Computed values

crystal & symmetry & method & net magnetic moment [μB per atom] \\
\hline
tetragonal zirconium tungsten germanide (Zr2WGe2) & P4/mbm & r2SCAN & 0.0 \\
tetragonal copper indium bromide (CuInBr4) & P-42c & r2SCAN+rVV10 & 0.0 \\
TiCuHg2 & F-43m & r2SCAN & 0.0 \\
Tl2WMoO8 & P3 & r2SCAN+rVV10 & 0.0 \\